Calculations on a Zr substitutional on Si complexed with a H interstitial in alpha-quartz SiO<sub>2</sub> (P3<sub>2</sub>21) (charge 0, spin 1/2, about C1 symmetry, nucleus: H with 1 O at 0.98 Å, part of the defect, 2.86 Å from the atom with the most spin) with HSE06 (remark: this charge is never the stable one) yield a ¹H HFC A<sub>xx</sub> (principal value of smallest magnitude) of 56.5 MHz, a middle principal ¹H HFC value by magnitude of 56.9 MHz and a ¹H A-tensor principal component of greatest magnitude of 63.3 MHz.